According to DFT (PBEsol), Cd₂Pb₆TeSSe₆ in I4mm, #107 has a volume of 27.4 Å3/atom.

At the PET-OMAD-S (machine-learned potential) level, Al₃InP₂Sb₂ in C2, #5 shows an aggregate shear-wave velocity V_S of 2.737 km s⁻¹ and a Θ_D (elastic) of 308.9 K.

At the HSE06 hybrid DFT level, the (101̄0) facet of IrF₃ (iridium trifluoride) in R3̄c, #167 (7.1 Å thick) shows an ionization potential (IP) of 6.92 eV.

According to r2SCAN+rVV10, Y₂MgGeO₆ in R3̄, #148 has an electron effective mass of 2.41 m_0.

According to HSE06 hybrid DFT, GaAuGeSe₄ in C2, #5 has a harmonic mean of the directional hole effective masses of 0.303 m_0.

According to r2SCAN meta-GGA, As substituting for S (4-fold site) in AgBS2 in R3c (1 in 12) has a substitution energy of 2.09 eV.

At the DFT-LDA level, a neutral Se interstitial in In3SbSe2 in I4/mmm (30-atom cell) shows a near-Fermi-level density of states (DOS, window half-width ≈ 0.4 eV) of 0.327 states/eV per atom.

At the r2SCAN meta-GGA level, a Co atom occupying a Ge lattice site (Co_Ge) in thortveitite-type scandium pyrogermanate (site fraction 1/8) shows a net magnetic moment of the simulation cell (spin only) of 5 μB and a maximum local spin moment of 3.092 μB.